PET-OMat-S+D3(BJ) (machine-learned potential) run on ordered Mg0.5Zn0.375Cd0.125Te (C2, monoclinic) finished: mean atomic volume = 31.4 Å^3/atom
LDA run on MgZr3N (Pmmm), neutral O interstitial, 30-atom cell, from the pure elements (remark: doubtful: it includes the strain energy of another functional's geometry) finished: formation enthalpy = -5.28 eV
MS-PBEl run on MnTa3 (P4/mmm, tetragonal) finished: density of states within about 0.4 eV of the Fermi energy = 0.690 states/eV per atom
rev-vdW-DF2 run on Ga2IrSr2 (C2/m, monoclinic), neutral interstitial Ga (Ga_i), 30-atom cell, from the pure elements (remark: doubtful: it includes the strain energy of another functional's geometry) finished: formation enthalpy = 0.59 eV